Calculated properties

We ran rev-vdW-DF2 on a 2D form of ordered GaTe<sub>0.5</sub>Se<sub>0.5</sub> (P3m1, no. 156) (1 monolayer) (remark: doubtful) and found that its ionization potential is 5.28 eV.
We ran r2SCAN+rVV10 on a neutral Pd vacancy in PdZn3 (C2/m) (32-atom cell) and found that its DOS within ~0.4 eV of E<sub>F</sub> is 0.280 states/eV per atom.
We ran HSE06 on a neutral Te interstitial in Cd5Zn2Te7 (R3m) (42-atom cell) and found that its calculated widest gap in the density of states around E<sub>F</sub> is 1.253 eV and its calculated ε(lowest unoccupied) − ε(highest occupied) is 1.253 eV.
When the BaIrPtGa<sub>2</sub>(100) surface (P4/nmm, no. 129) (6.6 Å thick film) is calculated with PBEsol (remark: doubtful), the DOS within ~0.2 eV of E<sub>F</sub> is 0.502 states/eV per atom.